DFT-r2SCAN run on Mg15Si (magnesium silicide) (P-6m2, hexagonal) finished: rms displacement along one axis at 298 K (Mg) = 0.122 Å, rms displacement along one axis at 298 K (Si) = 0.148 Å
r²SCAN+U run on BaFeSi4O10 (P21212) finished: mean on site force constant (Ba) = 88 N/m, mean on site force constant (Fe) = 199 N/m, mean on site force constant (Si) = 770 N/m, mean on site force constant (O) = 359 N/m
DFT-r2SCAN run on SrSi7N10 (Pc, monoclinic) finished: mean on site force constant (Sr) = 49 N/m, mean on site force constant (Si) = 595 N/m, mean on site force constant (N) = 441 N/m
DFT-r2SCAN run on LaAgTa2O7 (I-4m2) finished: strongest Raman line = 906 cm-1, strongest Raman line percent of area = 38, strongest Raman line efficiency = 590 ×10⁻⁹ per cm per sr, total Raman efficiency = 1600 ×10⁻⁹ per cm per sr, mean electronic permittivity = 4.34